Calculated properties

| compound | symmetry | system | method | ΔE$_f$ [eV per atom] |
|---|---|---|---|---|
| Cs2ZrTe3O12 | R-3m | - | DFT-r2SCAN | -1.78 |
| tetragonal Ba$_2$Cl$_2$CsH$_5$Na$_2$ | I4/mmm | - | DFT-r2SCAN | -1.08 |
| monoclinic CaHg$_2$O$_2$ | C2/m | - | DFT-r2SCAN | -1.51 |
| trigonal Ca$_4$Li$_4$S$_5$Si$_2$ | P$\bar{3}$m1 | - | DFT-r2SCAN | -1.65 |
| rhombohedral AlB$_2$GaO$_6$ | R$\bar{3}$ | - | DFT-r2SCAN | -2.65 |
| tetragonal Ba$_4$O$_6$Tc | P4/mmm | - | DFT-r2SCAN | -2.62 |
| monoclinic MnO$_{41}$Ta$_{15}$ | C2 | - | DFT-r2SCAN | -2.93 |
| triclinic BBa$_6$Mo$_5$O$_{23}$ | P$\bar{1}$ | NM calculation | r2SCAN+U | -2.63 |
| orthorhombic Co$_2$FeMnSi$_6$ | Immm | - | DFT-r2SCAN | -0.30 |
| monoclinic AgGaO$_7$V$_2$ | P2$_1$/c | - | DFT-HSE06 | -1.97 |
| rhombohedral N$_2$O$_2$RbThY$_2$ | R$\bar{3}$m | - | r2SCAN+rVV10 | -2.43 |
| tetragonal Fe$_4$Ge$_2$Y | P4$_2$/mnm | - | DFT-r2SCAN | -0.27 |
| cubic IrNi$_3$ | Pm$\bar{3}$m | - | DFT-r2SCAN | 0.04 |
| orthorhombic Ca$_2$Ni$_2$O$_5$ | Pbam | - | DFT-r2SCAN | -1.99 |
| monoclinic GdHg$_{30}$NaS$_{24}$Se$_8$ | Cm | - | r2SCAN+rVV10 | -0.29 |
| ZnMnO3 | R-3 | - | r2SCAN+U | -1.82 |